aqueous [RuF3(H2O)3], octahedral, doublet
functional: B3LYP-D4/C-PCM with no outer waters
bond length r(O-H) at the H bearing the most positive charge: 0.973 angstrom
ZPE: 214.7 kJ mol⁻¹
number of atoms directly bonded to the ruthenium atom: 6

[Fe(CH₃N₅)(OH)₂(H₂O)₃]⁺(aq), distorted octahedral, sextet, ligand bound by 1 ring N, protonated at ring N; ligand, in any protonation state: 5-aminotetrazolate
functional: B3LYP-D4/C-PCM with no outer waters
bond length r(O-H) at the H bearing the most positive charge: 0.972 angstrom
ZPE: 431.6 kJ mol⁻¹
number of atoms directly bonded to the iron atom: 6

Au(H₂O)₄³⁺ (aq), square planar, singlet
functional: B3LYP-D4/C-PCM with no outer waters
bond length r(O-H) at the H bearing the most positive charge: 0.983 angstrom
ZPE: 276.8 kJ mol⁻¹
harmonic frequency of the symmetric gold–ligand stretching mode: 516 1/cm
number of atoms directly bonded to the gold atom: 4

aqueous [Co(C4H4O6)(H2O)4]⁺, octahedral, singlet, ligand bound by 1 alcohol O and 1 carboxyl O, protonated at alcohol O and carboxyl O; ligand, in any protonation state: L-tartrate
functional: B3LYP-D4/C-PCM with no outer waters
bond length r(O-H) at the H bearing the most positive charge: 0.974 angstrom
ZPE: 516.7 kJ mol⁻¹
number of atoms directly bonded to the cobalt atom: 6

aqueous [HfF(OH)4(H2O)]⁻, octahedral, singlet
functional: B3LYP-D4/C-PCM with no outer waters
bond length r(O-H) at the H bearing the most positive charge: 0.971 angstrom
ZPE: 192.1 kJ mol⁻¹
number of atoms directly bonded to the hafnium atom: 6

aqueous [Ce(C₂O₄)(H₂O)₆]²⁺ ion, square antiprismatic, singlet, ligand bound by 2 carboxyl O; ligand, in any protonation state: oxalate
functional: B3LYP-D4/C-PCM with no outer waters
bond length r(O-H) at the H bearing the most positive charge: 0.972 angstrom
ZPE: 445.2 kJ mol⁻¹
number of atoms directly bonded to the cerium atom: 8

aqueous [Ru(C6H5O2)(H2O)4]²⁺, octahedral, doublet, ligand bound by 1 phenolic O and 1 phenolic OH, protonated at coordinated phenolic O; ligand, in any protonation state: catecholate
functional: B3LYP-D4/C-PCM with no outer waters
bond length r(O-H) at the H bearing the most positive charge: 0.975 angstrom
ZPE: 528.9 kJ mol⁻¹
number of atoms directly bonded to the ruthenium atom: 6

neutral complex [MoF₆(H₂O)] in water, capped trigonal prismatic, singlet
functional: B3LYP-D4/C-PCM with no outer waters
bond length r(O-H) at the H bearing the most positive charge: 0.976 angstrom
ZPE: 105.4 kJ mol⁻¹
number of atoms directly bonded to the molybdenum atom: 7

aqueous C2H5O2⁻, singlet, protonated at alcohol O; ligand, in any protonation state: ethylene glycol
functional: B3LYP-D4/C-PCM with no outer waters
bond length r(O-H) at the H bearing the most positive charge: 0.982 angstrom
ZPE: 187.2 kJ mol⁻¹

C₆H₅O₂⁻ in water, singlet, protonated at phenolic O; ligand, in any protonation state: catecholate
functional: B3LYP-D4/C-PCM with no outer waters
bond length r(O-H) at the H bearing the most positive charge: 0.982 angstrom
ZPE: 251.1 kJ mol⁻¹

neutral complex [Ti(C₉H₆NO)(OH)₃(H₂O)] in water, distorted octahedral, singlet, ligand bound by 1 phenolic O and 1 ring N; ligand, in any protonation state: 8-hydroxyquinolinate
functional: B3LYP-D4/C-PCM with no outer waters
bond length r(O-H) at the H bearing the most positive charge: 0.970 angstrom
ZPE: 506.6 kJ mol⁻¹
number of atoms directly bonded to the titanium atom: 6

hydrated C₆H₁₆NO₃⁺ ion in solution, singlet, protonated at alcohol O ×3 and amine N; ligand, in any protonation state: triethanolamine
functional: B3LYP-D4/C-PCM with no outer waters
bond length r(O-H) at the H bearing the most positive charge: 0.969 angstrom
ZPE: 615.0 kJ mol⁻¹

aqueous [ZrCl(OH)(H2O)6]²⁺, dodecahedral, singlet
functional: B3LYP-D4/C-PCM with no outer waters
bond length r(O-H) at the H bearing the most positive charge: 0.972 angstrom
ZPE: 430.4 kJ mol⁻¹
number of atoms directly bonded to the zirconium atom: 8

aqueous [Sn(C₂H₈N₂)(H₂O)₂]²⁺ ion, distorted seesaw, singlet, ligand bound by 2 amine N; ligand, in any protonation state: ethylenediamine
functional: B3LYP-D4/C-PCM with no outer waters
bond length r(O-H) at the H bearing the most positive charge: 0.972 angstrom
ZPE: 429.1 kJ mol⁻¹
number of atoms directly bonded to the tin atom: 4

aqueous [Au(C3H4N2)(H2O)3]³⁺, square planar, singlet, ligand bound by 1 ring N, protonated at ring N; ligand, in any protonation state: pyrazole
functional: B3LYP-D4/C-PCM with no outer waters
bond length r(O-H) at the H bearing the most positive charge: 0.982 angstrom
ZPE: 398.6 kJ mol⁻¹
number of atoms directly bonded to the gold atom: 4

[Mn(NO₃)(H₂O)₅]⁺(aq), octahedral, sextet, ligand bound by 1 O; ligand, in any protonation state: nitrate
functional: B3LYP-D4/C-PCM with no outer waters
bond length r(O-H) at the H bearing the most positive charge: 0.971 angstrom
ZPE: 356.8 kJ mol⁻¹
number of atoms directly bonded to the manganese atom: 6

Ga(NH₃)₂(H₂O)₄³⁺ (aq), octahedral, singlet
functional: B3LYP-D4/C-PCM with no outer waters
bond length r(O-H) at the H bearing the most positive charge: 0.974 angstrom
ZPE: 471.5 kJ mol⁻¹
number of atoms directly bonded to the gallium atom: 6

[Ba(C₂H₃O₂)(H₂O)₇]⁺(aq), distorted dodecahedral, singlet, ligand bound by 1 carboxyl O; ligand, in any protonation state: acetate
functional: B3LYP-D4/C-PCM with no outer waters
bond length r(O-H) at the H bearing the most positive charge: 0.969 angstrom
ZPE: 556.4 kJ mol⁻¹
number of atoms directly bonded to the barium atom: 8

aqueous [Ru(C₄H₅O₆)(H₂O)₄]²⁺ ion, octahedral, doublet, ligand bound by 1 alcohol O and 1 carboxyl O, protonated at alcohol O and carboxyl O ×2; ligand, in any protonation state: L-tartrate
functional: B3LYP-D4/C-PCM with no outer waters
bond length r(O-H) at the H bearing the most positive charge: 0.980 angstrom
ZPE: 547.9 kJ mol⁻¹
number of atoms directly bonded to the ruthenium atom: 6

Y(NH₂OH)(H₂O)₇³⁺ (aq), square antiprismatic, singlet, ligand bound by 1 O on N, protonated at amine N; ligand, in any protonation state: hydroxylamine
functional: B3LYP-D4/C-PCM with no outer waters
bond length r(O-H) at the H bearing the most positive charge: 0.970 angstrom
ZPE: 558.9 kJ mol⁻¹
number of atoms directly bonded to the yttrium atom: 8

aqueous [Ta(CH4N2O)(OH)5], octahedral, singlet, ligand bound by 1 carbonyl O; ligand, in any protonation state: urea
functional: B3LYP-D4/C-PCM with no outer waters
bond length r(O-H) at the H bearing the most positive charge: 0.969 angstrom
ZPE: 335.7 kJ mol⁻¹
number of atoms directly bonded to the tantalum atom: 6

neutral complex [WO₂(C₉H₆NO)(OH)(H₂O)] in water, distorted octahedral, singlet, ligand bound by 1 phenolic O and 1 ring N; ligand, in any protonation state: 8-hydroxyquinolinate
functional: B3LYP-D4/C-PCM with no outer waters
bond length r(O-H) at the H bearing the most positive charge: 0.972 angstrom
ZPE: 458.3 kJ mol⁻¹
number of atoms directly bonded to the tungsten atom: 6

neutral complex [Si(C₃H₂O₄)(C₃H₃O₄)(OH)(H₂O)₂] in water, octahedral, singlet, ligand bound by 3 carboxyl O, protonated at carboxyl O; ligand, in any protonation state: malonate
functional: B3LYP-D4/C-PCM with no outer waters
bond length r(O-H) at the H bearing the most positive charge: 0.973 angstrom
ZPE: 500.2 kJ mol⁻¹
number of atoms directly bonded to the silicon atom: 6

aqueous [Zn(S2O3)(H2O)5], octahedral, singlet, ligand bound by 1 S; ligand, in any protonation state: thiosulfate
functional: B3LYP-D4/C-PCM with no outer waters
bond length r(O-H) at the H bearing the most positive charge: 0.971 angstrom
ZPE: 361.2 kJ mol⁻¹
number of atoms directly bonded to the zinc atom: 6

[Fe(NH₂OH)(OH)(H₂O)₄]⁺(aq), octahedral, quintet, ligand bound by 1 amine N, protonated at O on N; ligand, in any protonation state: hydroxylamine
functional: B3LYP-D4/C-PCM with no outer waters
bond length r(O-H) at the H bearing the most positive charge: 0.971 angstrom
ZPE: 397.2 kJ mol⁻¹
number of atoms directly bonded to the iron atom: 6

aqueous [NbO(C2H3O2)(OH)3(H2O)]⁻, distorted octahedral, singlet, ligand bound by 1 carboxyl O; ligand, in any protonation state: acetate
functional: B3LYP-D4/C-PCM with no outer waters
bond length r(O-H) at the H bearing the most positive charge: 0.969 angstrom
ZPE: 305.2 kJ mol⁻¹
number of atoms directly bonded to the niobium atom: 6

aqueous [AsO3(OH)]²⁻, tetrahedral, singlet
functional: B3LYP-D4/C-PCM with no outer waters
bond length r(O-H) at the H bearing the most positive charge: 0.972 angstrom
ZPE: 56.1 kJ mol⁻¹
number of atoms directly bonded to the arsenic atom: 4

aqueous [InF3(OH)(H2O)2]⁻, octahedral, singlet
functional: B3LYP-D4/C-PCM with no outer waters
bond length r(O-H) at the H bearing the most positive charge: 0.972 angstrom
ZPE: 169.2 kJ mol⁻¹
number of atoms directly bonded to the indium atom: 6

[FeF₅(H₂O)]²⁻ in aqueous solution, octahedral, sextet
functional: B3LYP-D4/C-PCM with no outer waters
bond length r(O-H) at the H bearing the most positive charge: 0.971 angstrom
ZPE: 83.6 kJ mol⁻¹
number of atoms directly bonded to the iron atom: 6

aqueous [Cu(CH₄N₂O)(H₂O)₅]²⁺ ion, octahedral, doublet, ligand bound by 1 carbonyl O; ligand, in any protonation state: urea
functional: B3LYP-D4/C-PCM with no outer waters
bond length r(O-H) at the H bearing the most positive charge: 0.973 angstrom
ZPE: 489.2 kJ mol⁻¹
number of atoms directly bonded to the copper atom: 6

neutral complex [ZrF(OH)₃(H₂O)₂] in water, distorted octahedral, singlet
functional: B3LYP-D4/C-PCM with no outer waters
bond length r(O-H) at the H bearing the most positive charge: 0.971 angstrom
ZPE: 224.6 kJ mol⁻¹
number of atoms directly bonded to the zirconium atom: 6

aqueous [VO(NH₃)(H₂O)₄]²⁺ ion, octahedral, doublet
functional: B3LYP-D4/C-PCM with no outer waters
bond length r(O-H) at the H bearing the most positive charge: 0.973 angstrom
ZPE: 373.0 kJ mol⁻¹
number of atoms directly bonded to the vanadium atom: 6